gaseous GeMe3(dmp)⁺, doublet, rearranged, cation of: (3-dimethylaminopropyl)trimethylgermane by ωB97X-D3(BJ) -> net Hirshfeld charge on the Ge atom 0.48 e, Hirshfeld Nα − Nβ for the Ge atom 0.00
gaseous Ge(Me-amd)2⁺, doublet, cation of: bis(N,N'-dimethylacetamidinato)germanium by ωB97X-D3(BJ) -> net Hirshfeld charge on the Ge atom 0.49 e, Hirshfeld charge on each N,N'-dimethylacetamidinato ligand 0.25 e, Hirshfeld Nα − Nβ for the Ge atom 0.62, Hirshfeld spin population on each N,N'-dimethylacetamidinato ligand 0.19